Simulation summary

Q: What does r2SCAN+rVV10 with HSE06 band edges give for the titanium dioxide (110) (P4_2/mnm)/tantalum pentoxide (110) (C2/c) interface?
A: The valence band step from Ta2O5 to TiO2 is -0.639 eV and the conduction band step from Ta2O5 to TiO2 is -1.95 eV.

Task: estimate the r2SCAN+rVV10 with HSE06 band edges result for the magnesium germanium phosphide (001) (I-42d)/strontium oxide (100) (Fm-3m) interface.
Answer: valence band step from SrO to MgGeP2 1.11 eV and conduction band step from SrO to MgGeP2 -1.58 eV

Task: estimate the r2SCAN+rVV10 result for Pm-3m TbHg(111) on P63/mmc LiNbO2(0001).
Answer: smallest cross-interface atomic separation 2.41 Å

Task: estimate the r2SCAN+rVV10 result for LaPd3(110) (Pm-3m) on top of ditellurium pentoxide (001) (P2_1).
Answer: smallest cross-interface atomic separation 2.11 Å and interface dipole -3.23 eV

Q: What does r2SCAN+rVV10 give for P63/mmc C(0001) on Fm-3m CoSi2(111)?
A: The interfacial work of separation is 0.381 J/m^2, the smallest cross-interface atomic separation is 3.72 Å and the contact potential Vc is -0.920 eV.

Task: estimate the r2SCAN+rVV10 result for iron(II,III) oxide (110) (Fd-3m) on top of MgAg(110) (Pm-3m).
Answer: interfacial work of separation 2.08 J/m^2, smallest cross-interface atomic separation 1.98 Å and contact potential Vc 1.02 eV

Task: estimate the r2SCAN+rVV10 result for HfTaSe4 [C2/m].
Answer: adhesion energy per unit area on MgO(001) at the r²SCAN+rVV10 level 0.40 J/m^2 and interfacial energy with MgO(001) (r2SCAN+rVV10) 1.05 J/m^2

Q: What does r2SCAN+rVV10 give for Rb2PtC2(10-10) (P-3m1) on top of calcium stannate (10-14) (R-3)?
A: The interfacial work of separation is 0.323 J/m^2, the smallest cross-interface atomic separation is 2.62 Å and the interface dipole is -0.980 eV.

Q: What does r2SCAN+rVV10 with HSE06 band edges give for Fm-3m Cu(100) on Pcca BiGaO3(100) (remark: this method failed a lab check: a barrier's change between two metals on one substrate)?
A: The electron injection barrier is 0.822 eV and the hole injection barrier is 2.12 eV.

Q: What does r2SCAN+rVV10 give for a tin(100) coating on TiO2-terminated strontium titanate (001) (cubic perovskite type)?
A: The separation between the metal and substrate slabs is 2.38 Å.

Task: estimate the r2SCAN+rVV10 result for cobalt disilicide (110) (Fm-3m) on top of molybdenum ditelluride (001) (P2_1/m).
Answer: interfacial work of separation 0.667 J/m^2, smallest cross-interface atomic separation 2.52 Å and contact potential Vc 0.339 eV

Task: estimate the r2SCAN+rVV10 result for Pm-3n Nb3Au(110) on P-6m2 WC(10-10).
Answer: interfacial work of separation 5.69 J/m^2, smallest cross-interface atomic separation 2.04 Å and contact potential Vc -1.30 eV

Task: estimate the r2SCAN meta-GGA result for In2Si2O7 [C2/m].
Answer: bulk elastic modulus 171 GPa

Task: estimate the r2SCAN+rVV10 result for P42/mnm ZnF2(110) on P-4m2 HgCdTe2(100) [zincblende (110)], fit 3.
Answer: interfacial work of separation 0.658 J/m^2, smallest cross-interface atomic separation 2.29 Å and interface dipole 1.11 eV

Q: What does r2SCAN+rVV10 with HSE06 band edges give for the Ba3P2O8(0001) (R-3m)/silicon diselenide (100) (Ibam) interface?
A: The valence band step from SiSe2 to Ba3P2O8 is 0.684 eV and the conduction band step from SiSe2 to Ba3P2O8 is 5.09 eV.

Task: estimate the r2SCAN+rVV10 with HSE06 band edges result for the potassium tetrachloroplatinate (001) (P4/mmm)/sodium fluoride (100) (Fm-3m) interface.
Answer: valence band step from NaF to K2PtCl4 3.04 eV and conduction band step from NaF to K2PtCl4 -2.73 eV

Q: What does r2SCAN+rVV10 give for magnesium oxide (100) (Fm-3m) on top of AgLaOS(001) (P4/nmm), fit 3?
A: The smallest cross-interface atomic separation is 2.32 Å.

Q: What does r2SCAN+rVV10 give for ZrMo2(100) (Fd-3m) on top of antimony trisulfide (100) (Pnma) (remark: this method failed a lab check: work of separation)?
A: The interfacial work of separation is 3.64 J/m^2.

Task: estimate the r2SCAN+rVV10 result for 1L-In2Se3-tet/1L-Bi2Te2S.
Answer: Eb 13.1 meV/Å², separation between the two sheets 3.51 Å and interface dipole 0.0312 eV

Q: What does r2SCAN+rVV10 with HSE06 band edges give for LuMg(110) (Pm-3m) on a gadolinium oxide (110) (Ia-3) substrate (remark: this method failed a lab check: a barrier's change between two metals on one substrate; 4f levels left out)?
A: The electron injection barrier is 0.831 eV and the hole injection barrier is 4.56 eV.

Task: estimate the r2SCAN+rVV10 result for an indium(101) coating on yttrium fluoride (001) (β-YF3 type) (remark: this method failed a lab check: a work of adhesion's change between two substrates).
Answer: interfacial work of separation 0.420 J/m^2, work of adhesion (limited to the metal's work of cohesion) 0.415 J/m^2 and θc 101 °

Task: estimate the r2SCAN+rVV10 result for tin tungstate (010) (Pnna) on top of molybdenum diselenide (0001) (P6_3/mmc).
Answer: interfacial work of separation 0.205 J/m^2, smallest cross-interface atomic separation 3.51 Å and interface dipole -0.0323 eV

Task: estimate the r2SCAN+rVV10 with HSE06 band edges result for P41212 SiO2(101) on R-3 Y6WO12(10-11).
Answer: valence band step from Y6WO12 to SiO2 -1.28 eV and conduction band step from Y6WO12 to SiO2 1.86 eV

Task: estimate the r2SCAN+rVV10 with HSE06 band edges result for I-43d Bi4Si3O12(110) on Fm-3m ZrO2(110).
Answer: valence band step from ZrO2 to Bi4Si3O12 0.613 eV and conduction band step from ZrO2 to Bi4Si3O12 0.453 eV

Task: estimate the r2SCAN+rVV10 result for titanium monosilicide (210) (Pnma) on top of hafnium nitride (100) (Fm-3m).
Answer: interfacial work of separation 1.99 J/m^2, smallest cross-interface atomic separation 2.17 Å and contact potential Vc 2.29 eV

Task: estimate the r2SCAN+rVV10 result for Mo3B2(100) (P4/mbm) on top of copper(111) (Fm-3m), fit 4.
Answer: interfacial work of separation 4.05 J/m^2, smallest cross-interface atomic separation 2.05 Å and contact potential Vc -0.241 eV

Q: What does r2SCAN+rVV10 with HSE06 band edges give for the lanthanum aluminate (0001) (R-3c)/disilicon dinitride oxide (100) (Cmc2_1) interface, fit 3?
A: The valence band step from Si2N2O to LaAlO3 is -0.264 eV and the conduction band step from Si2N2O to LaAlO3 is -1.67 eV.

Task: estimate the r2SCAN+rVV10 result for tantalum(110) (Im-3m) on top of lanthanum rhodate (001) (Pnma) (remark: this method failed a lab check: work of separation).
Answer: interfacial work of separation 4.92 J/m^2

Task: estimate the r2SCAN meta-GGA result for the (111) face of Pm2Si2Y [P4/mbm].
Answer: WF 3.64 eV

Task: estimate the r2SCAN meta-GGA result for Au3Ir on amorphous HfSiO4 (remark: a learned potential made the glass; this method failed a lab check: effective work function on HfO₂).
Answer: effective gate work function φm,eff 5.14 eV

Task: estimate the r2SCAN+rVV10 result for Li2AgSb(110) (F-43m) on top of silicon(100) (Fd-3m), fit 2.
Answer: interfacial work of separation 1.58 J/m^2, smallest cross-interface atomic separation 2.49 Å and interface dipole -0.613 eV

Task: estimate the r2SCAN+rVV10 result for Y6WO12(01-12) (R-3) on top of zirconium triselenide (001) (P2_1/m).
Answer: interfacial work of separation 0.415 J/m^2, smallest cross-interface atomic separation 2.86 Å and interface dipole -0.363 eV